{"compound": "NbRu2Al", "space_group": "P4/mmm", "system": "(110) surface, 6.5 Å film", "method": "DFT-LDA", "surface energy σ [J/m2]": 2.7}
{"compound": "rock-salt BiLu(001)", "system": "9.2 Å film", "method": "optB86b-vdW", "remark": "doubtful: it includes the strain energy of another functional's geometry", "surface energy σ [J/m2]": 0.7}
{"compound": "Al6Co(001)", "space_group": "C2/m", "system": "19.0 Å film", "method": "MEAM (force field)", "surface energy σ [J/m2]": 1.0}
{"compound": "Hg2Zn2Se2TeS", "space_group": "R3m", "system": "(11-20) surface, 10.7 Å film", "method": "Stillinger-Weber (force field)", "surface energy σ [J/m2]": 0.6}
{"compound": "CaO3Sn(0001)", "space_group": "R-3", "system": "10.2 Å film", "method": "rigid-ion Morse (force field)", "surface energy σ [J/m2]": 1.0}
{"compound": "PtNiSi2", "space_group": "P4mm", "system": "(110) surface, 4.6 Å film", "method": "revPBE", "remark": "doubtful: it includes the strain energy of another functional's geometry", "surface energy σ [J/m2]": 0.7}
{"compound": "NiPd(10-11)", "space_group": "R-3m", "system": "4.6 Å film", "method": "MEAM (force field)", "surface energy σ [J/m2]": 1.6}
{"compound": "Al2As5Ga2In(11-20)", "space_group": "R3m", "system": "4.0 Å film", "method": "PET-MAD-S 1.6 (machine-learned potential)", "surface energy σ [J/m2]": 0.6}
{"compound": "Hf2N6Ta3Zr(10-10)", "space_group": "P-62m", "system": "4.6 Å film", "method": "GGA-PBE", "surface energy σ [J/m2]": 2.3}
{"compound": "ordered Mg0.25Zn0.75O(010)", "space_group": "Amm2", "system": "7.7 Å film", "method": "MACE-MPA-0 (machine-learned potential)", "remark": "doubtful: the cell's symmetry or starting geometry may have kept it from a lower structure", "surface energy σ [J/m2]": 2.3}
{"compound": "InGa3P4", "space_group": "P3m1", "system": "(11-20) surface, 5.9 Å film", "method": "r²SCAN", "remark": "doubtful: it includes the strain energy of another functional's geometry", "surface energy σ [J/m2]": 0.8}
{"compound": "ordered GaP0.6As0.4(11-20)", "space_group": "R3m", "system": "5.9 Å film", "method": "PET-OMAD-S+D3(BJ) (machine-learned potential)", "surface energy σ [J/m2]": 1.1}
{"compound": "ThCr2Si2-type SrCo2P2", "space_group": "I4/mmm", "system": "(101) surface, 10.6 Å film", "method": "WC", "remark": "doubtful: it includes the strain energy of another functional's geometry", "surface energy σ [J/m2]": 1.5}
{"compound": "BiNaO2(001)", "space_group": "C2/c", "system": "4.8 Å film", "method": "GGA-PBE", "surface energy σ [J/m2]": 0.3}
{"compound": "N2RuZr(11-20)", "space_group": "R-3m", "system": "4.9 Å film", "method": "GGA-PBEsol", "surface energy σ [J/m2]": 3.2}
{"compound": "hexagonal close-packed Pt(10-10)", "system": "4.8 Å film", "method": "GGA-PBE", "surface energy σ [J/m2]": 1.3, "experiment": "Pt (Fm-3m): mean surface energy 2.28 J/m² (polycrystal)"}
{"compound": "CuNbO3(11-20)", "space_group": "R-3c", "system": "7.7 Å film", "method": "AM05", "remark": "doubtful: it includes the strain energy of another functional's geometry", "surface energy σ [J/m2]": 1.0}
{"compound": "CdSTe4Zn4(100)", "space_group": "Imm2", "system": "8.7 Å film", "method": "GGA-PBE", "surface energy σ [J/m2]": 0.2}
{"compound": "Co2Si2TiV(010)", "space_group": "P21/m", "system": "7.2 Å film", "method": "DFT-LDA", "surface energy σ [J/m2]": 3.2}
{"compound": "ordered W0.75Mo0.25(010)", "space_group": "Cmmm", "system": "6.7 Å film", "method": "r²SCAN", "surface energy σ [J/m2]": 3.5}
{"compound": "D019 Ti3In", "space_group": "P63/mmc", "system": "(0001) surface, 4.7 Å film", "method": "GGA-PBEsol", "surface energy σ [J/m2]": 1.8}
{"compound": "AuGe4K3(100)", "space_group": "Pmmn", "system": "6.6 Å film", "method": "GGA-PBEsol", "surface energy σ [J/m2]": 0.3}
{"compound": "MoNi4Ti(110)", "space_group": "C2/m", "system": "10.1 Å film", "method": "GGA-PBEsol", "surface energy σ [J/m2]": 2.9}
{"compound": "GeO4Ti(100)", "space_group": "Cmmm", "system": "12.8 Å film", "method": "rigid-ion Morse (force field)", "surface energy σ [J/m2]": 1.8}